DFT results

Q: What does DFT-r2SCAN give for Ba1 Cs2 O12 Os3 [R-3m]?
A: The reflectance (450 nm) is 32 %, the reflectance (550 nm) is 20 %, the reflectance (633 nm) is 14 % and the reflectance (650 nm) is 13 %.

Q: What does DFT-r2SCAN give for Mg3 Sn5 [P4/mmm]?
A: The plasma frequency is 7.84 eV, the rms Fermi velocity is 11.3 ×10⁵ m/s, the resistivity times mean free path is 9.93 ×10⁻¹⁶ Ω m², the lowest plasma frequency is 5.70 eV, the highest plasma frequency is 8.72 eV and the resistivity times mean free path along best axis is 8.30 ×10⁻¹⁶ Ω m².

Q: What does r2SCAN shifted to the HSE06 gap give for CuFe2InSe4 [I-42m]?
A: The refractive index at long wavelengths is 2.69, the electronic permittivity is 7.22, the refractive index at 589 nm is 3.12, the birefringence at long wavelengths is 0.003, the birefringence at 589 nm is 0.099 and the onset of direct absorption at 1 per μm is 2.11 eV.

Q: What does r2SCAN+rVV10 give for Cs4Rb3NaBr8 [R-3m]?
A: The electrons per atom (filled shells, Cs 5p) is 6.0, the band centre from the valence band top (filled shells, Cs 5p) is -6.37 eV, the electrons per atom (filled shells, Rb 4p) is 6.0, the band centre from the valence band top (filled shells, Rb 4p) is -8.65 eV, the electrons per atom (filled shells, Br 4p) is 5.8 and the band centre from the valence band top (filled shells, Br 4p) is -0.39 eV.

Q: What does DFT-r2SCAN give for Ni5 Si1 [Cm]?
A: The plasma frequency is 4.13 eV, the rms Fermi velocity is 2.47 ×10⁵ m/s, the resistivity times mean free path is 8.97 ×10⁻¹⁶ Ω m², the lowest plasma frequency is 3.83 eV, the highest plasma frequency is 4.57 eV and the resistivity times mean free path along best axis is 6.83 ×10⁻¹⁶ Ω m².

Task: estimate the r2SCAN+U result for Fe1 O6 P2 Tl2 [C2/m].
Answer: mean Bader charge (Tl) 0.80 e, mean Bader charge (Fe) 1.60 e, mean Bader charge (P) 3.03 e and mean Bader charge (O) -1.54 e

Task: estimate the DFT-r2SCAN result for Ca2YAg2Al7 [R-3m].
Answer: electrons per atom (filled shells, Y 4d) 2.1, band centre from the Fermi level (filled shells, Y 4d) -2.20 eV, electrons per atom (filled shells, Ag 4d) 9.7, band centre from the Fermi level (filled shells, Ag 4d) -5.98 eV, electrons per atom (filled shells, Al 3p) 2.5 and band centre from the Fermi level (filled shells, Al 3p) -3.12 eV

Task: estimate the DFT-r2SCAN result for Al2 Cu4 Sc1 Ti1 [I41/amd].
Answer: volume 14.0 Å³/atom

Task: estimate the DFT-r2SCAN result for NaLi2PO4 [Pnma].
Answer: distance to the next valence band 0.00 eV

Q: What does DFT-r2SCAN give for pyrochlore holmium tin oxide?
A: The field gradient Vzz (Sn) is 10.2 ×10²¹ V/m² and the field gradient's asymmetry (Sn) is 0.00.

Q: What does r2SCAN+rVV10 give for zirconium(I) bromide [R-3m]?
A: The colour CIELAB (L*) is 66, the colour CIELAB (a*) is -1, the colour CIELAB (b*) is -8 and the colour CIELAB (C*) is 8.

Task: estimate the r2SCAN+rVV10 result for Ba2La4As3O2 [I4/mmm].
Answer: mean Bader charge (Ba) 1.31 e, mean Bader charge (La) 1.47 e, mean Bader charge (As) -1.88 e and mean Bader charge (O) -1.43 e

Task: estimate the DFT-r2SCAN result for Au1 In5 Sr2 [Cmcm].
Answer: colour CIELAB (L*) 82, colour CIELAB (a*) 1, colour CIELAB (b*) -1 and colour CIELAB (C*) 2

Q: What does r2SCAN+rVV10 give for Cl12 Li2 Pb5 [C2/m]?
A: The mean Bader basin volume (Li) is 3.6 Å³, the mean Bader basin volume (Pb) is 24.1 Å³ and the mean Bader basin volume (Cl) is 31.4 Å³.

Q: What does r2SCAN+rVV10 give for aurous cyanide [P6mm]?
A: The energy of formation is 0.38 eV/atom.

Q: What does DFT-r2SCAN give for Sc6Ni2Cu [Immm] (remark: metallic, and in good metals electrons carry most of the heat)?
A: The bulk over shear modulus is 2.97, the longitudinal sound speed is 5.12 km/s, the transverse sound speed is 2.47 km/s, the mean sound speed is 2.78 km/s, the Debye temperature is 309 K and the minimum lattice thermal conductivity is 0.78 W/(m K).